Simulation summary

compound & system & theory & remark & shortest oxygen-copper distance [angstrom] & mean Bader charge Q$_{B}$ per O impurity atom [e] & mean Voronoi volume V$_{Vor}$ per O impurity atom [Å3] \\
\hline
fcc Cu asymmetric 52.2° Σ75 GB (3 $\bar{4}$ 0)/(2 $\bar{1}$1 10) with O segregation & lowest arrangement found, 8.34 solute atoms per nm² & r2SCAN & a lower structure may exist & 1.85 & -1.11 & 9.9 \\